compound & space group & functional & remark & result \\
\hline
InSc2N3 & P-3m1 & LDA (VWN) & doubtful: it includes the strain energy of another functional's geometry & total energy with respect to the C2/m configuration with 50% unlike-atom pairs -11.43 meV atom⁻¹ \\
TiPd & R-3m & SCAN & doubtful: it includes the strain energy of another functional's geometry & ΔE relative to the CsCl-type structure 136.8 meV atom⁻¹ \\
Ti2Hf3N5 & Immm & PBE & - & electronic DOS in a window of about ±0.2 eV centered on the Fermi energy 0.339 states/eV per atom \\
BaGe & Cmcm & LDA & doubtful & Fermi velocity averaged over the Fermi surface 3.094 10⁵ m/s \\